Computed values

SiC in No. 216, (111) coherent twin boundary, rotational twin, 3% out-of-plane tensile strain, constant-stress energetics (work against the stress included); r²SCAN; expansion normal to the fault plane 0.007 Å; electron potential energy discontinuity at the fault, positive if higher on the cation-face side 0.091 eV